Computed values

a-InGaO (In:Ga = 3:1), O atom (neighbours Ga at 1.86 Å (which has 4 O), In at 2.20 Å (5 O), In at 2.20 Å (6 O), In at 2.25 Å (5 O)), defect-free, quenched sample 4, 1 eV broadening, energy scale calibrated to ZnO's measured peak
functional: r2SCAN with a full core hole
remark: not checked against measurements; a learned potential made the glass
O K-edge XAS peak cross-section (1st of 2 peaks): 1.14 Mb
O K-edge XANES peak height (absolute cross section, 2nd of 2 peaks): 0.98 Mb

a-InGaZnO₄, O atom (of a hydroxyl; neighbours In at 2.09 Å (which has 5 O), Zn at 2.09 Å (4 O), In at 2.27 Å (6 O); H at 1.001 Å; 1.0 Å from the defect) at interstitial H (charge +1; as a hydroxyl; nearest metals In at 2.4 Å, In at 2.7 Å, Zn at 2.8 Å, Ga at 2.8 Å and In at 2.9 Å), 1 eV broadening, energy scale calibrated to ZnO's measured peak
functional: r2SCAN with a full core hole
remark: not checked against measurements; a learned potential made the glass
O K-edge XAS peak cross-section (1st of 3 peaks): 1.12 Mb
O K-edge XANES peak height (absolute cross section, 2nd of 3 peaks): 0.60 Mb
O K-edge absorption cross section at the 3rd of 3 peaks: 0.40 Mb

a-In–Ga–Zn–O with cation ratio In:Ga:Zn = 3:1:1, O atom (of a hydroxyl; neighbours In at 2.12 Å (which has 5 O), In at 2.31 Å (6 O); H at 0.979 Å; 0.98 Å from the defect) at interstitial H (charge +1; as a hydroxyl; nearest metals In at 2.5 Å, Ga at 2.6 Å, In at 2.7 Å, In at 2.7 Å and In at 2.8 Å), 1 eV broadening, energy scale calibrated to ZnO's measured peak
functional: r2SCAN with a full core hole
remark: not checked against measurements; a learned potential made the glass
O K-edge XAS peak cross-section (1st of 2 peaks): 0.92 Mb
O K-edge XANES peak height (absolute cross section, 2nd of 2 peaks): 1.09 Mb